Computed values

With HSE06 ΔSCF, we obtain for a Si atom (bonded to 2 O at 1.64 to 1.66 Å, 1 C at 1.97 Å and 1 Si at 2.52 Å; 1.3 Å from the defect's centre; 0.8 Å into the amorphous SiO2 from the interface) at an O vacancy with added H (charge -1; 0.8 Å into the amorphous SiO2 from the interface) in a stack of SiO2/4H-SiC(11-20) (remark: atoms' shifts narrowly missed their lab check; one small model of the interface; its carriers may lie in a trap of the stack's own; the passivant doesn't stay bonded at the defect; the frozen core made Si's shifts 12% too large in test molecules) a Si 2p core-level shift relative to the same atom in the defect-free structure of -1.26 eV.